Computed values

HSE06 gives Ti$_{4}$CAs$_{2}$N (space group P$\bar{3}$m1) a calculated band gap of 0.00 eV. r2SCAN gives BaCaS$_{2}$ (space group R$\bar{3}$m) a calculated band gap of 2.50 eV.